At the PBE+U level, ordered Hf0.5Ti0.5O2 (I41/a) (remark: doubtful: it includes the strain energy of another functional's geometry) shows an energy of mixing from HfO2 and TiO2 in the P42/nmc structure of -50.53 meV/atom.
According to PBE+U, ordered Hf0.75Ti0.25O2 (I-42m) (remark: doubtful: it includes the strain energy of another functional's geometry) has an energy of mixing from HfO2 and TiO2 in the P42/nmc structure of -25.03 meV/atom.
At the PBE+U level, ordered Hf0.25Ti0.75O2 (I-42m) (remark: doubtful: it includes the strain energy of another functional's geometry) shows an energy of mixing from HfO2 and TiO2 in the P42/nmc structure of -10.71 meV/atom.